Simulation summary

We ran DFT-r2SCAN on Ba2PO3N in Pnma and found that its net moment is 0.0 μB/atom.
We ran r2SCAN+rVV10 on Bi3AsTe2 in C2/c and found that its net moment is 0.0 μB/atom.
When ZrTi2O6 in C2/m is calculated with DFT-HSE06, the net moment is 0.0 μB/atom.
We ran DFT-r2SCAN on AgHg2InS4 in I-42m and found that its net moment is 0.0 μB/atom.
We ran r2SCAN-L on Ca6Pd5 in Immm and found that its net moment is 0.0 μB/atom.
When high-pressure clinoenstatite (magnesium metasilicate) in C2/c is calculated with r2SCAN+U, the net moment is 0.0 μB/atom.
When ScGaO3 in C2/m is calculated with r2SCAN+rVV10, the net moment is 0.0 μB/atom.
When Ba2PbB6O12 in R-3c is calculated with r2SCAN+rVV10, the net moment is 0.0 μB/atom.